gas-phase reaction CoCl2(tmeda) + SiH4 → CoHCl(tmeda) + SiH3Cl, tmeda: tetramethylethylenediamine
functional: CCSD(T)//PBE0-D3(BJ)
remark: not checked against measurements
reaction enthalpy at 298 K: 94.0 kJ/mol

gas-phase reaction CoCl2 → CoCl + Cl
functional: ωB97M-V//PBE0-D3(BJ)
reaction enthalpy at 298 K: 410.1 kJ/mol

gas-phase reaction AlH(CH3)2 → Al(CH3)2 + H
functional: rev-vdW-DF2//PBE0-D3(BJ)
remark: not checked against measurements
reaction enthalpy at 298 K: 345.6 kJ/mol

gas-phase reaction HfCl3(NiPr2) → HfHCl3 + iPrN=CMe2
functional: r2SCAN-D4//PBE0-D3(BJ)
remark: not checked against measurements
reaction enthalpy at 298 K: 212.8 kJ/mol

gas-phase reaction SiH3OC(CF3)(CHC(CF3)(O)) → SiH3OC(CF3)(CHCO) + CF3
functional: ωB97M(2)//PBE0-D3(BJ)
remark: not checked against measurements
reaction enthalpy at 298 K: 349.4 kJ/mol

gas-phase reaction P(NEtMe)3 + H2O → P(NEtMe)2(OH) + HNEtMe
functional: ωB97M-V//PBE0-D3(BJ)
remark: not checked against measurements
reaction enthalpy at 298 K: -18.4 kJ/mol
Gibbs energy of reaction at 298 K and 1 bar: -30 kJ/mol
Gibbs energy of reaction at 500 K and 1 bar: -40 kJ/mol
Gibbs energy of reaction at 700 K and 1 bar: -50 kJ/mol

gas-phase reaction CH3NC(CH3)NCO → CH3NC(CH3)N + CO
functional: r2SCAN-D4//PBE0-D3(BJ)
remark: not checked against measurements; a species has a lower, rearranged form
reaction enthalpy at 298 K: 324.7 kJ/mol

gas-phase ligand-exchange reaction NbF$_{5}$ + BCl$_{3}$ → NbClF$_{4}$ + BCl$_{2}$F
functional: r2SCAN-D4//ωB97X-D3(BJ)
remark: not checked against measurements
reaction enthalpy at 298 K: -32.4 kJ/mol

gas-phase ligand-exchange reaction MoO$_{2}$Cl$_{2}$ + AlH$_{3}$ → MoH(O)$_{2}$Cl + AlH$_{2}$Cl
functional: r2SCAN-D4//ωB97X-D3(BJ)
remark: not checked against measurements
reaction enthalpy at 298 K: -27.1 kJ/mol

gas-phase ligand-exchange reaction MoOF$_{4}$ + SiH$_{2}$Cl$_{2}$ → MoH(O)F$_{3}$ + SiHCl$_{2}$F
functional: CCSD(T)//ωB97X-D3(BJ)
remark: not checked against measurements
reaction enthalpy at 298 K: -37.7 kJ/mol

the gas-phase protolysis Rh(Me-amd)(CO)2 + HI → RhI(CO)2 + HMe-amd, HMe-amd: N,N'-dimethylacetamidine, Me-amd: N,N'-dimethylacetamidinate
functional: PBE0-D3(BJ)//ωB97X-D3(BJ)
remark: the same calculation in ωB97M-V missed its lab check on transition metals' reaction enthalpies
reaction enthalpy at 298 K: 11.7 kJ/mol

the gas-phase reaction TiCpEt3 → TiCpHEt2 + C2H4
functional: ωB97M-V//PBE0-D3(BJ)
remark: not checked against measurements
reaction enthalpy at 298 K: 120.4 kJ/mol
Gibbs energy of reaction at 298 K and 1 bar: 78 kJ/mol
Gibbs energy of reaction at 500 K and 1 bar: 47 kJ/mol
Gibbs energy of reaction at 700 K and 1 bar: 17 kJ/mol

gas-phase reaction Al(dmap)I2 → AlI2 + dmap, dmap: 1-dimethylamino-2-propoxide
functional: r2SCAN-D4//PBE0-D3(BJ)
remark: not checked against measurements
reaction enthalpy at 298 K: 526.4 kJ/mol

the gas-phase reaction Zr(CH3)2Cp2 → ZrCp2 + C2H6
functional: ωB97M-V//PBE0-D3(BJ)
remark: not checked against measurements
reaction enthalpy at 298 K: 172.0 kJ/mol

oxidative addition MoI$_{4}$(g) + NH$_{3}$(g) → MoH(NH$_{2}$)I$_{4}$(g)
functional: CCSD(T)//ωB97X-D3(BJ)
remark: the same calculation in ωB97M-V missed its lab check on transition metals' reaction enthalpies
reaction enthalpy at 298 K: 76.2 kJ/mol

the gas-phase reaction Al(CH3CH(CH3)O)(CH3)2 + SiH3OH → Al(OSiH3)(CH3)2 + CH3CH(CH3)OH, second reactant: a molecular model of a lone silanol, in its smallest model; surface modeled: silica
functional: r2SCAN-D4//ωB97X-D3(BJ)
remark: not checked against measurements
reaction enthalpy at 298 K: -24.3 kJ/mol

gas-phase reaction AlH(CH3)I → AlH(CH3) + I
functional: ωB97M(2)//PBE0-D3(BJ)
remark: not checked against measurements
reaction enthalpy at 298 K: 361.2 kJ/mol

formation of Rh(CO)$_{2}$ and CH$_{3}$Cl from RhCl(CO)$_{2}$ and CH$_{3}$ via gas-phase abstraction
functional: ωB97M-V//ωB97X-D3(BJ)
remark: this method missed its lab check on transition metals' reaction enthalpies
reaction enthalpy at 298 K: -3.1 kJ/mol
Gibbs energy of reaction at 100 °C and 1 bar: -1.8 kJ/mol
Gibbs energy of reaction at 200 °C and 1 bar: -0.9 kJ/mol
Gibbs energy of reaction at 300 °C and 1 bar: 0.1 kJ/mol
Gibbs energy of reaction at 400 °C and 1 bar: 1.4 kJ/mol

gas-phase reaction MoO$_{2}$Br$_{2}$ + H$_{2}$O$_{2}$ → MoO$_{2}$(OOH)Br + HBr
functional: CCSD(T)//ωB97X-D3(BJ)
remark: the same calculation in ωB97M-V missed its lab check on transition metals' reaction enthalpies
reaction enthalpy at 298 K: 19.4 kJ/mol

the gas-phase reaction WOCl → WO + Cl
functional: ωB97M-V//PBE0-D3(BJ)
remark: spin-orbit coupling is treated only roughly; a ground state's spin is unsure
reaction enthalpy at 298 K: 435.1 kJ/mol

the gas-phase abstraction WBr5 + H → WBr4 + HBr
functional: r2SCAN-D4//ωB97X-D3(BJ)
remark: the same calculation in ωB97M-V missed its lab check on transition metals' reaction enthalpies; strong spin-orbit coupling is left out
reaction enthalpy at 298 K: -170.1 kJ/mol

gas-phase reaction SiMe3(NMe2) + H2O → SiMe2(NMe2)(OH) + CH4
functional: CCSD(T)//PBE0-D3(BJ)
reaction enthalpy at 298 K: -113.5 kJ/mol

gas-phase reaction Fe(dmap)3 + H2O → Fe(OH)(dmap)2 + Hdmap, dmap: 1-dimethylamino-2-propoxo
functional: ωB97M(2)//PBE0-D3(BJ)
remark: not checked against measurements
reaction enthalpy at 298 K: 10.7 kJ/mol

the gas-phase silylation WCl5 + Si2H6 → W(SiH3)Cl4 + SiH3Cl
functional: PW6B95-D3(BJ)//ωB97X-D3(BJ)
remark: not checked against measurements; strong spin-orbit coupling is left out
reaction enthalpy at 298 K: -15.6 kJ/mol